DFT results

## CaBi intermetallic (P63/mmc, #194), biaxially strained by -1.6% in the (0001) plane
LDA results
remark: doubtful
ΔE vs. the undeformed cell: 5.303 meV atom⁻¹

## sinoite (disilicon dinitride oxide), (100) in-plane biaxial strain of +1.6%, no out-of-plane cell relaxation
OFR2 results
ΔE vs. the undeformed cell: 5.274 meV atom⁻¹
mean in-plane stress σ_∥ (positive = tensile): 4.816 GPa

## mercury telluride (HgTe) (P3221, #154), biaxially strained by -1% in the (11-20) plane
optB88-vdW results
ΔE vs. the undeformed cell: 1.011 meV atom⁻¹
mean in-plane stress σ_∥ (positive = tensile): -0.504 GPa

## sodium (Na) (Im-3m, #229), biaxially strained by -1.5% in the (111) plane
HISS results
remark: doubtful: the k-mesh, or the interpolation on it, may be too coarse
ΔE vs. the undeformed cell: 1.028 meV atom⁻¹

## rock salt tantalum carbide (Fm-3m, #225), +4.5% axial strain in the [110] direction
GGA-PBEsol results
remark: doubtful
ΔE vs. the undeformed cell: 30.75 meV atom⁻¹

## HfAu4 intermetallic (I4/m, #87), -0.5% axial strain in the [001] direction
PET-OMat-S (machine-learned potential) results
ΔE vs. the undeformed cell: 0.068 meV atom⁻¹
σ (uniaxial, tension positive): -0.253 GPa

## Na2NiZnO4 (P2/m), +2.4% uniaxial strain along [100]
PET-MAD-S 1.6 (machine-learned potential) results
ΔE vs. the undeformed cell: 3.225 meV atom⁻¹
σ (uniaxial, tension positive): 4.179 GPa

## zirconium dialuminide (ZrAl2) (P6/mmm, #191), -4.5% axial strain in the [1-100] direction
SCAN results
remark: doubtful
ΔE vs. the undeformed cell: 24.04 meV atom⁻¹